Q: What does PBEsol give for TaMoAs2 (P-3m1, no. 164)?
A: The density of states within about 0.4 eV of the Fermi level is 0.431 states/eV per atom.

Task: estimate the HISS result for a neutral Ta-on-W antisite in TaWS4 (Pmmn) (24-atom cell).
Answer: density of states within about 0.4 eV of the Fermi level 0.316 states/eV per atom

Q: What does PBEsol give for Se_{B} in potassium hexaboride (Pm-3m, no. 221) (1-in-24 replacement)?
A: The density of states within about 0.4 eV of the Fermi level is 0.113 states/eV per atom.

Task: estimate the r²SCAN result for Ag_{Ir} (site 1 of 3) in Ta3Ir5 (Cmmm, no. 65) (1-in-20 replacement).
Answer: density of states within about 0.4 eV of the Fermi level 0.643 states/eV per atom

Q: What does PBEsol give for V_{Co} (q = 0) (next to 4 Co and 8 Ni) in CoNi (Pmmn, no. 59) (24-atom supercell)?
A: The density of states within about 0.4 eV of the Fermi level is 1.086 states/eV per atom, the spin polarisation near the Fermi level is -63.95 %, the net spin moment of the cell is 26.05 μB and the largest spin moment on one atom is 1.722 μB.

Q: What does PBEsol give for V_{W} (q = 0) in WRh5 (P-62m, no. 189) (36-atom supercell)?
A: The density of states within about 0.4 eV of the Fermi level is 1.123 states/eV per atom.

Task: estimate the PBEsol result for a neutral V interstitial in VF3 (Pm-3m) (32-atom cell).
Answer: density of states within about 0.4 eV of the Fermi level 0.693 states/eV per atom, spin polarisation near the Fermi level 100 %, net spin moment of the cell 21 μB and largest spin moment on one atom 2.939 μB

Q: What does HSE06 give for LaCeInGe2 (Cmmm)?
A: The density of states within about 0.4 eV of the Fermi level is 0.397 states/eV per atom, the spin polarisation near the Fermi level is -0.39 % and the largest spin moment on one atom is 0.988 μB.

Task: estimate the AM05 result for WSi4C5 (R3m).
Answer: density of states within about 0.4 eV of the Fermi level 0.211 states/eV per atom

Q: What does PBEsol give for Cs_{Ba} in BaSr3Pd (Pm-3m, no. 221) (1-in-8 replacement)?
A: The density of states within about 0.4 eV of the Fermi level is 0.871 states/eV per atom.

Task: estimate the r2SCAN+SOC result for Ti_{Al} (site 1 of 2) in D022 tantalum trialuminide (doped with 2.08% titanium).
Answer: density of states within about 0.4 eV of the Fermi level 0.198 states/eV per atom

Task: estimate the r²SCAN result for P substituting for S in V5S4 (I4/m) (1 in 12).
Answer: density of states within about 0.4 eV of the Fermi level 0.588 states/eV per atom

Q: What does r²SCAN give for Nb3AgHg (Fmm2, no. 42)?
A: The density of states within about 0.4 eV of the Fermi level is 0.565 states/eV per atom, the shear modulus (Hill average) is 53.54 GPa, the Young's modulus (Hill average) is 142.9 GPa, the energy of mixing from Nb3Ag2 and Nb3Hg2 in the I4/mmm structure is -24.45 meV/atom, the Poisson's ratio (Hill average) is 0.335 and the longitudinal speed of sound in a polycrystal is 4.497 km/s.

Q: What does r²SCAN give for Hf_{i} (q = 0) in Hf5Pt3 (P63/mcm, no. 193) (32-atom supercell)?
A: The density of states within about 0.4 eV of the Fermi level is 0.826 states/eV per atom.

Q: What does HSE06 give for H_{i} (q = 0) in BaPt2As2 (I4/mmm, no. 139) (25-atom supercell)?
A: The density of states within about 0.4 eV of the Fermi level is 0.350 states/eV per atom.

Task: estimate the PBEsol result for a neutral C interstitial in Ti3HfCN3 (Amm2) (32-atom cell).
Answer: density of states within about 0.4 eV of the Fermi level 0.339 states/eV per atom

Q: What does PBEsol give for V_{Ti} (q = 0) (next to 3 Mo, 8 Nb and 3 Ti) in Ti5Nb5Mo2 (C2/m, no. 12) (36-atom supercell)?
A: The density of states within about 0.4 eV of the Fermi level is 1.368 states/eV per atom.

Q: What does r²SCAN give for a substitutional vanadium impurity at the Nb site in NbRu2Al (Fm-3m, no. 225) (1-in-8 replacement)?
A: The density of states within about 0.4 eV of the Fermi level is 0.087 states/eV per atom.

Task: estimate the PBEsol result for FeCo3Ni3 (P63/m, no. 176).
Answer: density of states within about 0.4 eV of the Fermi level 0.798 states/eV per atom, spin polarisation near the Fermi level -46.51 % and largest spin moment on one atom 2.643 μB

Q: What does BEEF-vdW give for Bi_{P} (next to 3 Nb and 3 Ti) in TiNb3C2P2 (P3m1, no. 156) (1-in-8 replacement)?
A: The density of states within about 0.4 eV of the Fermi level is 0.312 states/eV per atom.

Task: estimate the PBEsol result for ScPdCu2Ni2 (Imm2, no. 44).
Answer: density of states within about 0.4 eV of the Fermi level 0.800 states/eV per atom and energy of mixing from ScPdNi4 and ScPdCu4 in the F-43m structure -10.66 meV/atom

Task: estimate the PBEsol result for TiPt6Ga (P4/mmm).
Answer: density of states within about 0.4 eV of the Fermi level 0.476 states/eV per atom

Q: What does r²SCAN give for a neutral Ti interstitial in Ti4C2AsP (P-6m2) (32-atom cell)?
A: The density of states within about 0.4 eV of the Fermi level is 0.407 states/eV per atom.

Q: What does HSE06 give for Au_{i} (q = 0) in Zr4Au3In (P4/mmm, no. 123) (32-atom supercell)?
A: The density of states within about 0.4 eV of the Fermi level is 0.703 states/eV per atom.

Task: estimate the r²SCAN result for Fe_{Co} in RhCo3 (P63/mmc, no. 194) (1-in-18 replacement).
Answer: density of states within about 0.4 eV of the Fermi level 0.815 states/eV per atom, spin polarisation near the Fermi level -62.54 %, net spin moment of the cell 38.77 μB and largest spin moment on one atom 2.955 μB

Q: What does MS2 give for Au substituting for Pd in TiPd2 (I4/mmm) (1 in 18)?
A: The density of states within about 0.4 eV of the Fermi level is 0.601 states/eV per atom.

Task: estimate the HLE17 result for a neutral Nb vacancy (next to 3 Nb, 1 Se and 5 Te) in Nb4GaTe6Se2 (Imm2) (26-atom cell).
Answer: density of states within about 0.4 eV of the Fermi level 0.683 states/eV per atom

Q: What does r2SCAN-L give for a neutral C-on-Si antisite in TaSiC2 (P-4m2) (32-atom cell)?
A: The density of states within about 0.4 eV of the Fermi level is 0.267 states/eV per atom.

Task: estimate the PBEsol result for V_{Sc} (q = 0) in CaScSb (I4/mmm, no. 139) (30-atom supercell).
Answer: density of states within about 0.4 eV of the Fermi level 0.906 states/eV per atom

Q: What does r²SCAN give for Ge_{Pd} (q = 0) in La2PdGe2 (C2/m, no. 12) (30-atom supercell)?
A: The density of states within about 0.4 eV of the Fermi level is 0.542 states/eV per atom.

Task: estimate the HSE06 result for Ru_{Rh} in V5RhSi2 (P-4m2, no. 115) (1-in-4 replacement).
Answer: density of states within about 0.4 eV of the Fermi level 0.456 states/eV per atom

Task: estimate the mBEEF result for Si_{Au} in auricupride (AuCu3) (1-in-8 replacement).
Answer: density of states within about 0.4 eV of the Fermi level 0.284 states/eV per atom